Q: What does rev-vdW-DF2 give for the dissociation of adsorbed AlH₃(N(CH₃)₃) into adsorbed AlH₃ and adsorbed N(CH₃)₃ on Ru(0001) with 9.8 O nm⁻² preadsorbed (lateral cell area: 1.02 nm²) (remark: this method missed its lab check on clean surfaces' barriers; it may split as it lands; the barrier may be too high, as the path starts above the reactants' lowest state)?
A: The energy barrier for the surface reaction from the adsorbed initial state is 1.60 eV.

Q: What does DFT (r2SCAN) give for Re diffusing by the vacancy mechanism in tungsten carbide WC in P-6m2, hexagonal (W-site substitutional–vacancy pair, vacancy also on the W site) (remark: not checked against measurements; activation energies built on it missed their lab check)?
A: The Em along [001] is 4.19 eV, the upper bound on the 3D migration barrier is 4.70 eV and the highest transition-state energy among the impurity hops, referenced to the ground-state impurity–vacancy complex is 3.64 eV.

Task: estimate the HISS result for As on Si's site next to interstitial F in diamond cubic Si in Fd-3m (net spin 0 μB at charge +2 and 1 μB at charge +1) (remark: one charge is never the lowest (negative U); the pair isn't bound at some charges; this method missed its lab check).
Answer: transition level ε(2+/1+) measured from the VBM 0.95 eV and transition level ε(2+/1+) measured down from the CBM 0.47 eV

Task: estimate the DFT (r2SCAN) result for an In atom (bonded to 4 O; 3.48 Å from the defect) at an O vacancy (charge 0; the missing O was bonded to 2 In and 2 Zn; nearest metals In at 1.5 Å, Zn at 2.0 Å, In at 2.5 Å, Zn at 2.5 Å and Zn at 3.3 Å) in amorphous indium-zinc oxide (1:5 In:Zn) (remark: such values missed their lab check, which had only other elements; a learned potential made the glass; includes a lasting rearrangement of the glass).
Answer: C_Q(¹¹⁵In) -112 MHz and η (EFG) 0.18

Task: estimate the hybrid DFT (HSE06) result for an Irᵢ center in gallium arsenide GaAs (charge +2, spin 1/2, about Cs symmetry, nucleus: As with 4 Ga at 2.45 to 2.46 Å, 6.16 Å from the atom with the most spin, mean of 2 alike) (remark: the isotropic part lacks core polarization; in a test radical the isotropic part was over 25% off the all-electron value).
Answer: Fermi contact hyperfine constant of ⁷⁵As 38.7 MHz and ⁷⁵As anisotropic HFCC (A∥ − A_iso)/2 6.03 MHz

Task: estimate the DD-r²SCAN result for the Hᵢ-V_Hf complex in baddeleyite-type HfO₂ (M_tot = 0 μ_B at q = -1, M_tot = 1 μ_B at q = -2, metastable state at q = -2) (remark: one charge is never the lowest (negative U)).
Answer: generalized coordinate change ΔQ, charge states -1/-2 6.61 amu^½ Å and max. atomic displacement, -1/-2 0.87 angstrom

Task: estimate the r²SCAN+rVV10 result for a monolayer of Ga₂Se₂Te adopting the α-In₂Se₃ structure, layer sequence Se–Ga–Te–Ga–Se from top to bottom (lowest-energy structure from a 1×2 supercell search, polar-phase lattice, space group P21) (remark: not checked against measurements; rough, as the gap is nearly or fully closed; the polar form is unstable; only roughly relaxed, and may have returned to the polar or another known form).
Answer: magnitude of the vacuum-level difference across it 0.00 V and thickness between the outermost atomic planes 9.09 angstrom

Q: What does hybrid DFT (HSE06) give for the Nᵢ-Fe_Ga complex in gallium nitride GaN (charge +2, spin 2, about C1 symmetry, nucleus: Ga with 4 N at 1.93 to 1.97 Å, 3.19 Å from the atom with the most spin) (remark: may be spin-contaminated; the isotropic part lacks core polarization)?
A: The ⁶⁹Ga isotropic hyperfine coupling is 8.40 MHz and the b(⁶⁹Ga) (axial hf term, A∥ = a + 2b) is 1.25 MHz.